First-principles data

1. non-crystalline SiAlYLaON (21.8 at.% Si, 9.5 at.% Al, 2.9 at.% Y, 2.2 at.% La, 59.8 at.% O and 3.8 at.% N): HSE06 hybrid DFT (remark: a learned potential made the glass) theoretical bandgap energy with band tails included 5.247 eV
2. non-crystalline aluminum tantalum silicon oxide (Al$_{0.5}$Ta$_{0.3}$Si$_{0.2}$O$_{1.9}$): r2SCAN meta-GGA (remark: a learned potential made the glass) theoretical bandgap energy with band tails included 3.951 eV
3. non-crystalline SiAlON (28.5 at.% Si, 7.6 at.% Al, 55 at.% O and 8.9 at.% N): r2SCAN meta-GGA (remark: a learned potential made the glass) theoretical bandgap energy with band tails included 4.011 eV
4. non-crystalline AlSiON (23.1 at.% Al, 16.8 at.% Si, 43.9 at.% O and 16.2 at.% N): r2SCAN meta-GGA (remark: a learned potential made the glass) theoretical bandgap energy with band tails included 3.441 eV